{"formula": "LuMnNO", "sg": "P4/mmm", "xc": "r2SCAN+SOC", "remark": "not the ground state", "DOS within ~0.2 eV of EF [states/eV per atom]": 0.107, "maximum spin magnetic moment on a single atom [μ_B]": 4.430, "maximum magnitude of the site-projected orbital moment [μ_B]": 0.002}
{"formula": "InSn3", "sg": "I4/mmm", "xc": "AM05", "remark": "doubtful", "DOS within ~0.2 eV of EF [states/eV per atom]": 0.423}